compound, space group, system, method, remark, substitution energy [eV]
W2MoSi6, C2/m, "Bi substituting for Si (next to 2 Mo, 5 Si and 3 W), 1 in 30", SevenNet-l3i5 (machine-learned potential), -, 4.03
FeCrB4, P-6m2, "Ni on the Fe site, 1 in 4", r²SCAN, doubtful: it includes the strain energy of another functional's geometry, 0.31
AlNi, R-3m, "Pd on the Ni site, under +1.6% of biaxial strain in the (0001) plane ({111} on the underlying cubic axes), 1 in 16", PBE, -, -0.55
Ag2S, Cmcm, "Br on the S site, under -2.4% of biaxial strain in the (001) plane, 1 in 8", PBEsol, -, 1.09
Ge3C, Cm, "In on the Ge site (site 1 of 12), 1 in 36", PBEsol, doubtful: it relaxed to a cell whose proportions differ from the given one's by over 8%, -0.86
monoclinic ZrO2, P21/c, "Ti substituting for Zr, 1 in 8", revTPSS, doubtful: it includes the strain energy of another functional's geometry, 1.65
TiSi3C4, P3m1, "Sb on the Si site (site 1 of 3), 1 in 12", LDA, doubtful: it includes the strain energy of another functional's geometry, 3.16
MoWGe2Si2, P4mm, "Mn on the W site, 1 in 4", PBEsol, doubtful: it includes the strain energy of another functional's geometry, 0.37